Simulation summary

DFT-HSE06 run on m-hafnium oxide, W-vacancy pair (W_Hf–V_O), at the O site with 3 Hf neighbors (average distance 2.08 Å), spin moment 1 μB in the +3 charge state and 2 μB in the +2 charge state (remark: the spin is unsure; the pair isn't bound at some charges; such values missed their lab check) finished: emission width at 0 K (electron capture at charge +3) = 0.53 eV
DFT-HSE06 run on h-boron nitride (P6_3/mmc), substitutional Mg impurity at the B site (Mg_B), total spin moment of 1 μB in the 0 charge state and 0 μB in the -1 charge state (remark: it has rearranged away from the named sites; such values missed their lab check) finished: emission width at 0 K (electron capture at charge 0) = 0.48 eV, emission width at 0 K (hole capture at charge -1) = 0.42 eV
HISS run on α-alumina, F-vacancy pair (F_O–V_O), total spin moment of 1 μB in the 0 charge state and 0 μB in the -1 charge state (remark: such values missed their lab check) finished: emission width at 0 K (hole capture at charge -1) = 0.75 eV
HISS run on diamond (carbon), substitutional Ag (Ag_C), total spin moment of 2 μB in the -1 charge state and 1 μB in the -2 charge state (remark: the spin is unsure; such values missed their lab check) finished: emission width at 0 K (electron capture at charge -1) = 0.16 eV, emission width at 0 K (hole capture at charge -2) = 0.17 eV